Calculated properties

crystal & symmetry & theory & result \\
\hline
cesium cadmium chloride Cs$_3$CdCl$_5$ & I4/mcm & r2SCAN + SOC & magnitude of the valence-band spin splitting 0.00 meV; k-linear spin-splitting coefficient of the valence band 0.00 eV Å; magnitude of the conduction-band spin splitting 0.00 meV; spin-splitting coefficient α$_{CB}$ 0.00 eV Å \\
1T-GeI$_2$ & - & r2SCAN+rVV10 & elastic stiffness C11 45.8 GPa; elastic stiffness C12 11.6 GPa; elastic stiffness C13 8.6 GPa; elastic stiffness C33 23.7 GPa; elastic stiffness C44 6.9 GPa; elastic stiffness C14 -3.2 GPa \\
sodium cerium scandium selenide Na$_2$CeSc$_2$Se$_6$ & C2/m & r2SCAN + SOC & depth of the split-off band below the valence-band maximum 0.29 eV; magnitude of the valence-band spin splitting 0.00 meV; k-linear spin-splitting coefficient of the valence band 0.00 eV Å; magnitude of the conduction-band spin splitting 0.00 meV; spin-splitting coefficient α$_{CB}$ 0.00 eV Å \\
Ac2O(CN2)2 & C2/c & HSE06 hybrid DFT & calculated smallest valence-to-conduction band separation at the same k-point 5.10 eV; calculated E$_g$^SOC 4.77 eV; calculated SOC-corrected minimum direct gap 5.06 eV \\